First-principles data

Calculations on orthorhombic MgCuIn$_{2}$ (Cmcm) with r2SCAN+rVV10 yield a ρ of 6.65 g/cm³, a decomposition energy ΔE$_{d}$ (compound minus competing phases) of 19 meV per atom, a cohesive energy of 2.90 eV/atom and a total density of states (TDOS) at E$_{F}$ of 0.24 per eV per atom.
Calculations on Er2Mo2Si2C (C2/m) with r2SCAN yield a ρ of 8.22 g/cm³, a decomposition energy ΔE$_{d}$ (compound minus competing phases) of -24 meV per atom and a total density of states (TDOS) at E$_{F}$ of 0.23 per eV per atom.
With r2SCAN, we obtain for triclinic Ag$_{2}$CdZn$_{3}$Ga$_{2}$Se$_{8}$ (P1) a ρ of 5.48 g/cm³, a decomposition energy ΔE$_{d}$ (compound minus competing phases) of 9 meV per atom and a cohesive energy of 3.00 eV/atom.
Calculations on CaCuAs (P63/mmc) with r2SCAN yield a ρ of 4.99 g/cm³, a decomposition energy ΔE$_{d}$ (compound minus competing phases) of -92 meV per atom and a cohesive energy of 3.90 eV/atom.
Calculations on rhombohedral Ca$_{3}$NiMnO$_{6}$ (R-3c) with r2SCAN yield a ρ of 4.37 g/cm³, a decomposition energy ΔE$_{d}$ (compound minus competing phases) of 1 meV per atom and a cohesive energy of 5.42 eV/atom.
Calculations on double perovskite La$_{2}$MgSnO$_{6}$ with r2SCAN yield a ρ of 6.61 g/cm³, a decomposition energy ΔE$_{d}$ (compound minus competing phases) of -13 meV per atom and a cohesive energy of 6.06 eV/atom.
With r2SCAN, we obtain for Li3ScO3 (R-3) a ρ of 2.83 g/cm³, a decomposition energy ΔE$_{d}$ (compound minus competing phases) of 46 meV per atom and a cohesive energy of 5.13 eV/atom.
With r2SCAN, we obtain for monoclinic Ca$_{5}$VO$_{6}$ (C2/m) a ρ of 3.69 g/cm³, a decomposition energy ΔE$_{d}$ (compound minus competing phases) of 35 meV per atom and a cohesive energy of 5.71 eV/atom.
With r2SCAN+rVV10, we obtain for rhombohedral silicon monotelluride (R3m) a ρ of 5.22 g/cm³, a decomposition energy ΔE$_{d}$ (compound minus competing phases) of 316 meV per atom and a cohesive energy of 3.43 eV/atom.
Calculations on tetragonal Y$_{2}$MgSn$_{2}$ (P4/mbm) with r2SCAN yield a ρ of 5.52 g/cm³, a decomposition energy ΔE$_{d}$ (compound minus competing phases) of 15 meV per atom, a cohesive energy of 4.03 eV/atom and a total density of states (TDOS) at E$_{F}$ of 0.30 per eV per atom.
With r2SCAN, we obtain for TlGaSi2O6 (I41/a) a ρ of 4.62 g/cm³, a decomposition energy ΔE$_{d}$ (compound minus competing phases) of -2 meV per atom and a cohesive energy of 5.62 eV/atom.
Calculations on orthorhombic Sc$_{3}$Fe$_{2}$Si$_{3}$ (Cmcm) with r2SCAN yield a ρ of 4.29 g/cm³, a decomposition energy ΔE$_{d}$ (compound minus competing phases) of 4 meV per atom, a cohesive energy of 5.10 eV/atom and a total density of states (TDOS) at E$_{F}$ of 0.35 per eV per atom.
With r2SCAN, we obtain for LaPd3Se4 (Pm-3n) a ρ of 7.25 g/cm³, a decomposition energy ΔE$_{d}$ (compound minus competing phases) of -10 meV per atom, a cohesive energy of 4.29 eV/atom and a total density of states (TDOS) at E$_{F}$ of 0.41 per eV per atom.
With rev-vdW-DF2, we obtain for tetragonal ThOs$_{2}$Ge$_{2}$ (I4/mmm) a ρ of 13.69 g/cm³, a decomposition energy ΔE$_{d}$ (compound minus competing phases) of 36 meV per atom and a total density of states (TDOS) at E$_{F}$ of 0.59 per eV per atom.
With r2SCAN, we obtain for Ba3Sn5 (Cmcm) a ρ of 5.86 g/cm³, a decomposition energy ΔE$_{d}$ (compound minus competing phases) of 11 meV per atom, a cohesive energy of 3.52 eV/atom and a total density of states (TDOS) at E$_{F}$ of 0.46 per eV per atom.
With r2SCAN+D4, we obtain for orthorhombic Ge$_{4}$Se$_{9}$ (Pca2$_{1}$) a ρ of 4.31 g/cm³ and a decomposition energy ΔE$_{d}$ (compound minus competing phases) of 4 meV per atom.
Calculations on rhombohedral Y$_{4}$BSe$_{3}$ (R-3m) with r2SCAN yield a ρ of 5.44 g/cm³, a decomposition energy ΔE$_{d}$ (compound minus competing phases) of 121 meV per atom, a cohesive energy of 5.38 eV/atom and a total density of states (TDOS) at E$_{F}$ of 0.46 per eV per atom.
Calculations on monoclinic FeAs$_{4}$ (P2$_{1}$/c) with r2SCAN yield a ρ of 6.57 g/cm³, a decomposition energy ΔE$_{d}$ (compound minus competing phases) of 29 meV per atom and a cohesive energy of 3.27 eV/atom.
With r2SCAN, we obtain for orthorhombic BiSc$_{3}$Te$_{2}$ (Immm) a ρ of 6.37 g/cm³, a decomposition energy ΔE$_{d}$ (compound minus competing phases) of 53 meV per atom, a cohesive energy of 4.29 eV/atom and a total density of states (TDOS) at E$_{F}$ of 0.64 per eV per atom.
With r2SCAN, we obtain for triclinic Ga$_{7}$AlO$_{12}$ (P-1) a ρ of 5.68 g/cm³, a decomposition energy ΔE$_{d}$ (compound minus competing phases) of 2 meV per atom and a cohesive energy of 5.12 eV/atom.
With r2SCAN+rVV10, we obtain for Sn5S6 (C2/m) a ρ of 4.88 g/cm³, a decomposition energy ΔE$_{d}$ (compound minus competing phases) of 91 meV per atom, a cohesive energy of 3.68 eV/atom and a total density of states (TDOS) at E$_{F}$ of 0.31 per eV per atom.
Calculations on ThRh2Cu (P4/mmm) with r2SCAN yield a ρ of 12.26 g/cm³, a decomposition energy ΔE$_{d}$ (compound minus competing phases) of -41 meV per atom, a cohesive energy of 5.84 eV/atom and a total density of states (TDOS) at E$_{F}$ of 0.34 per eV per atom.
Calculations on LaZrPt (P4/nmm) with r2SCAN+D4 yield a ρ of 9.14 g/cm³, a decomposition energy ΔE$_{d}$ (compound minus competing phases) of -33 meV per atom and a total density of states (TDOS) at E$_{F}$ of 0.77 per eV per atom.
With r2SCAN+rVV10, we obtain for orthorhombic calcium hafnate (Pnma) a ρ of 7.03 g/cm³, a decomposition energy ΔE$_{d}$ (compound minus competing phases) of -38 meV per atom and a cohesive energy of 7.20 eV/atom.